DFT results

r²SCAN+rVV10 run on NiSi₂ (111) (Fm-3m) on a B₁₃C₂ (0001) (R-3m) substrate finished: work of interfacial separation = 2.83 J m-2, shortest distance across the interface = 1.90 Å, CPD = -0.496 eV
r²SCAN+rVV10 run on MgAs₄ (101) (P4₁2₁2) on a BeO (10-10) (P6₃mc) substrate finished: work of interfacial separation = 0.701 J m-2, shortest distance across the interface = 1.99 Å, dipole potential step across the interface = 0.123 eV
r²SCAN+rVV10 run on B₁₃C₂ (0001) (R-3m) on a BaTiO₃ (100) (P4mm) substrate (remark: this method failed a lab check: work of separation) finished: work of interfacial separation = 2.95 J m-2
r²SCAN+rVV10 run on NbN (100) (Fm-3m) on a TbAs (100) (Fm-3m) substrate finished: work of interfacial separation = 1.13 J m-2, shortest distance across the interface = 2.56 Å, CPD = -0.779 eV